Calculated properties

According to DFT-r2SCAN, Ti8C5 (space group #166) has a mean density of states in a window of roughly ±0.4 eV centred on EF of 0.463 states/eV per atom.
According to DFT-PBE, Pt4GeSi (space group Pmmn) has a mean density of states in a window of roughly ±0.4 eV centred on EF of 0.411 states/eV per atom.
According to DFT-PBE, W2Fe4ZnSn (space group R-3m) (spins ferromagnetic) has a mean density of states in a window of roughly ±0.4 eV centred on EF of 0.700 states/eV per atom, a spin polarisation near the Fermi level of 31.47 % and a highest spin moment of any atom of 1.248 Bohr magnetons.
According to DFT-r2SCAN, Ta4WHf2C7 (space group Cm) has a mean density of states in a window of roughly ±0.4 eV centred on EF of 0.255 states/eV per atom.
At the WC level, HfTi4Se10 (space group #164) (P = 4.5 GPa) shows a mean density of states in a window of roughly ±0.4 eV centred on EF of 0.295 states/eV per atom.
According to DFT (LDA), NbRe3S4Se4 (space group P3m1) has a mean density of states in a window of roughly ±0.4 eV centred on EF of 0.740 states/eV per atom.
According to DFT-PBE, τ-Ta2Co21B6 has a mean density of states in a window of roughly ±0.4 eV centred on EF of 1.016 states/eV per atom, a spin polarisation near the Fermi level of -41.24 % and a highest spin moment of any atom of 1.650 Bohr magnetons.
According to DFT-r2SCAN, TaNb2P3 (space group #10) has a mean density of states in a window of roughly ±0.4 eV centred on EF of 0.625 states/eV per atom.